Computed values

formula  space group  case  functional  remark  result
intermetallic Co2NiAl4  Cm, monoclinic  -  DFT-PBEsol  -  calculated band gap 0.00 eV
Mg3WS6 (magnesium tungsten sulfide)  Fm-3m, cubic  -  DFT (r2SCAN)  -  formation energy -0.42 eV/atom
Ta2S5 (tantalum sulfide)  Cmmm, orthorhombic  -  PW91  doubtful: it includes the strain energy of another functional's geometry  formation energy -0.67 eV/atom
half-Heusler TiRuSb  -  -  rSCAN  -  volume 19.1 Å³/atom
Sr2AlTaO6 (strontium aluminum tantalum oxide)  P4/mmm, tetragonal  -  DFT-PBE  -  volume 12.4 Å³/atom
Cs2AgGaCl6 (cesium silver gallium chloride)  P-3m1, trigonal  +2.4% strain along [0001], no Poisson relaxation  HSE06@PBE  -  calculated band gap 3.95 eV
InCu7O4 (indium copper oxide)  P2/m, monoclinic  uniaxial strain ∥ [001]: +1%  DFT-PBEsol  -  energy relative to the unstrained cell 0.206 meV/atom; uniaxial stress, positive in tension 0.455 GPa
Sc2InAlN4 (scandium indium aluminum nitride)  P2/m, monoclinic  uniaxial strain ∥ [001]: +1.5%  MACE-MPA-0 (machine-learned potential)  -  volume 11.1 Å³/atom
Mo2SSe3  P-6m2, hexagonal  -  PBE+D3(BJ)  -  volume 19.1 Å³/atom
HfNb2TiSi4 (hafnium niobium titanium silicide)  Pmmm, orthorhombic  at p = 10 GPa  DFT-PBEsol  -  density of states within about 0.2 eV of the Fermi level 0.487 states/eV per atom
Nb2O5  P2/m  -  MACE-MPA-0 (machine-learned potential)  doubtful  energy relative to the Pmm2 structure -44.30 meV/atom
white tin (Sn)  -  +1% (001) biaxial strain  DFT (r2SCAN)  -  density of states within about 0.2 eV of the Fermi level 0.469 states/eV per atom; mean Fermi velocity 13.04 10⁵ m/s